PBEsol predicts that ordered MgS0.5Se0.5 in P4/mmm, tetragonal (uniaxially strained by -1.5% along [110]) has a lowest optical phonon frequency at Γ (imaginary shown as negative) of 90.87 cm^-1.